Calculated properties

Sn3HfZn4O12 (P-1)
functional: MACE-MPA-0 (machine-learned potential)
remark: doubtful: the cell and its end members may not have kept one structure
excess enthalpy over a mechanical mixture of Pnma ZnHfO3 and Pnma ZnSnO3: 0.033 meV atom⁻¹